DFT results

1. AlN, calcium-magnesium pair (CaAl–MgAl), charge -1, spin 1/2, about Cs symmetry, nucleus: N with 2 Al at 1.86 Å, 1 Mg at 2.08 Å and 1 Ca at 2.19 Å, with the most spin: HSE06 hybrid DFT isotropic ¹⁴N hyperfine coupling a 21.3 MHz, axial ¹⁴N hyperfine coupling b (A∥ = a + 2b) 36.4 MHz, quadrupole coupling eQVzz/h of ¹⁴N 5.60 MHz, field-gradient asymmetry η 0.19, net spin on the atom (in its Voronoi cell) 0.777 electrons, net s spin on the atom (in its PAW sphere) 0.018 electrons
2. wurtzite GaN in P63mc, Ca on Ga's site, charge 0, spin 1/2, about Cs symmetry, nucleus: N with 3 Ga at 1.96 to 1.98 Å and 1 Ca at 2.26 Å, with the most spin: r²SCAN on HSE06 geometries (remark: in a test radical the isotropic part was over 25% off the all-electron value) isotropic ¹⁴N hyperfine coupling a 41.9 MHz, axial ¹⁴N hyperfine coupling b (A∥ = a + 2b) 29.9 MHz
3. h-BN in P6<sub>3</sub>/mmc, #194, boron vacancy (VB), at the measured lattice, charge 0, spin 1/2, about C2v symmetry, nucleus: N with 2 B at 1.41 Å, 2.76 Å from the atom with the most spin: r²SCAN on HSE06 geometries (remark: may be spin-contaminated; in a test radical the isotropic part was over 25% off the all-electron value) isotropic ¹⁴N hyperfine coupling a -78.5 MHz, axial ¹⁴N hyperfine coupling b (A∥ = a + 2b) -35.1 MHz